When a Ba-for-Al substitution in B3 AlP is calculated with r²SCAN, the Bader charge of the Ba atom in charge state +3 is 1.40 e, the Bader charge of the Ba atom in charge state +1 is 1.29 e, the Bader charge of the Ba atom in charge state 0 is 1.26 e and the Bader charge of the Ba atom in charge state -1 is 1.23 e. We ran r²SCAN on a Ba-for-In substitution in InAlP2 [P-4m2, #115] and found that its Bader charge of the Ba atom in charge state +1 is 1.35 e, its Bader charge of the Ba atom in charge state 0 is 1.32 e and its Bader charge of the Ba atom in charge state -1 is 1.31 e. We ran r2SCAN+rVV10 on Ba on Bi's site in BiSbTe3 [P2/m] (an ordered alloy) and found that its Bader charge of the Ba atom in charge state -1 is 1.34 e.